Computed values

1. CoNiGeSi (Pmc21), (010) surface plane, slab thickness = 5.8 Å: GGA-PBEsol surface energy per unit area 2.27 J/m2
2. BeCdZnSe3 (P3m1), (11-20) surface plane, slab thickness = 7.9 Å: r2SCAN meta-GGA surface energy per unit area 0.28 J/m2
3. zinc-blende tantalum monocarbide, (110) surface plane, slab thickness = 10.1 Å: PET-OMat-S (machine-learned potential) surface energy per unit area 2.02 J/m2; vs expt.: TaC (phase not stated): mean surface energy = 1.29 J/m² (1373 K)
4. MgIn3 (I4/mmm), (100) surface, 4.6 Å film: GGA-PBE surface energy per unit area 0.50 J/m2
5. TiN (P-6m2), (11-20) surface, 10.1 Å film: GGA-PBEsol surface energy per unit area 2.56 J/m2
6. wurtzite InN (P63mc), (11-20) surface, 7.2 Å film: PET-OMAD-S (machine-learned potential) surface energy per unit area 1.41 J/m2
7. Co3Si (P63/mmc), (0001) surface, 5.9 Å film: GGA-PBEsol surface energy per unit area 2.54 J/m2
8. LaCuOS (P4/nmm), (100) surface, 6.0 Å film: PBEsol+U+D3 (remark: doubtful: it includes the strain energy of another functional's geometry) surface energy per unit area 1.35 J/m2
9. Al2Cu (P2/m), (001) surface plane, slab thickness = 13.2 Å: r2SCAN meta-GGA (remark: doubtful: it includes the strain energy of another functional's geometry) surface energy per unit area 0.98 J/m2
10. PdNiBi2 (P-3m1), (11-20) surface plane, slab thickness = 6.4 Å: MACE-MPA-0 (machine-learned potential) surface energy per unit area 0.71 J/m2
11. anti-CdCl2-type caesium oxide, (11-20) surface plane, slab thickness = 6.2 Å: SevenNet-0+D3(BJ) (machine-learned potential) surface energy per unit area 0.33 J/m2
12. PtNiSi2 (Pmn21), (100) surface plane, slab thickness = 7.0 Å: GGA-PBEsol surface energy per unit area 1.88 J/m2
13. NbCo2Al (P4/mmm), (110) surface, 3.9 Å film: PET-OMat-S (machine-learned potential) surface energy per unit area 2.01 J/m2
14. RhCo (P-6m2), (11-20) surface plane, slab thickness = 6.5 Å: GGA-PBEsol surface energy per unit area 2.76 J/m2
15. MgBe3O4 (P3m1), (11-20) surface plane, slab thickness = 7.2 Å: SevenNet-l3i5 (machine-learned potential) surface energy per unit area 0.54 J/m2
16. Cu2GaBS4 (I-4), (100) surface, 12.7 Å film: PBE+D3(BJ) (remark: doubtful: it includes the strain energy of another functional's geometry) surface energy per unit area 1.35 J/m2
17. TiSnS4 (Imma), (110) surface plane, slab thickness = 5.0 Å: PET-OMAD-S (machine-learned potential) surface energy per unit area 0.35 J/m2
18. MnCo2Ni (Pmm2), (110) surface plane, slab thickness = 4.1 Å: SevenNet-0 (machine-learned potential) surface energy per unit area 1.54 J/m2
19. hcp Ag (P63/mmc), (0001) surface, 4.7 Å film: DFT-LDA (remark: doubtful: it includes the strain energy of another functional's geometry) surface energy per unit area 1.15 J/m2; vs expt.: Ag (Fm-3m): mean surface energy = 1.13 J/m²
20. K2NiF4-type barium orthostannate, (001) surface plane, slab thickness = 13.3 Å: MACE-MPA-0 (machine-learned potential) surface energy per unit area 0.52 J/m2
21. Cd5S4Se (Imm2), (100) surface plane, slab thickness = 4.2 Å: MACE-MPA-0 (machine-learned potential) surface energy per unit area 0.24 J/m2
22. CrFeTe2 (Imm2), (010) surface plane, slab thickness = 11.4 Å: PET-OMat-S (machine-learned potential) surface energy per unit area 0.67 J/m2
23. ε-Ti2N (P42/mnm), (100) surface, 5.0 Å film: PET-OMat-S (machine-learned potential) surface energy per unit area 2.32 J/m2
24. SrAl4 (I4/mmm), (100) surface plane, slab thickness = 6.6 Å: PET-OMat-S (machine-learned potential) surface energy per unit area 0.77 J/m2
25. orthorhombic AIS, (010) surface plane, slab thickness = 4.1 Å: DFT-LDA (remark: doubtful: it includes the strain energy of another functional's geometry) surface energy per unit area 0.45 J/m2
26. 3C-aluminum nitride, (110) surface plane, slab thickness = 13.9 Å: r2SCAN meta-GGA (remark: doubtful: it includes the strain energy of another functional's geometry) surface energy per unit area 2.53 J/m2
27. Cr3S4-type tricobalt tetraselenide, (001) surface plane, slab thickness = 5.3 Å: GGA-PBEsol surface energy per unit area 0.96 J/m2
28. TaAs2 (tantalum diarsenide) (C2/m), (001) surface plane, slab thickness = 20.2 Å: DFT-LDA (remark: doubtful: it includes the strain energy of another functional's geometry) surface energy per unit area 2.19 J/m2
29. Hf5C2N3 (I4/mmm), (110) surface plane, slab thickness = 9.1 Å: PET-MAD-S 1.6 (machine-learned potential) surface energy per unit area 1.58 J/m2
30. zinc-blende InSb (F-43m), (110) surface, 13.8 Å film: GGA-PBEsol surface energy per unit area 0.45 J/m2
31. ScInN2 (C2/m), (100) surface plane, slab thickness = 9.7 Å: PET-MAD-S 1.6+D3(BJ) (machine-learned potential) surface energy per unit area 2.61 J/m2
32. YNbN2S (P-6m2), (11-20) surface, 5.5 Å film: PET-OMat-S (machine-learned potential) surface energy per unit area 0.86 J/m2